Q: What does SevenNet-0 (machine-learned potential) give for Al$_3$NiRhCo (space group #156)?
A: The cell volume per atom is 12.5 Å^3/atom.

Task: estimate the DFT (PBEsol) result for cubic NbSrO$_3$.
Answer: bulk elastic modulus 189 GPa